Calculated properties

otherwise clean GaAs(110), reaction AsH3(g) + Cl* → AsH2* + HCl(g) (exchange with a surface group; the molecule's H atom bonds to the surface group's Cl atom, and the rest of the molecule stays on the surface) at a surface Ga atom, a neighbouring As bears H, 1.35 nm² cell by r2SCAN+rVV10 -> transition-state interatomic distance of the H–Cl bond made in the reaction 1.42 Å, d(As–H) at the TS (bond cleaved) 2.10 Å, d(Ga–Cl) at the TS (bond cleaved) 2.76 Å, lower bound on the size of the imaginary frequency along the reaction coordinate at the TS 71 1/cm